DFT results

When antimony on the arsenic site (Sb_As) (site 2 of 5) in As5Ga4In (space group #8) (1 in 15) is calculated with PET-MAD-S 1.6 (machine-learned potential), the substitution energy is 0.80 eV.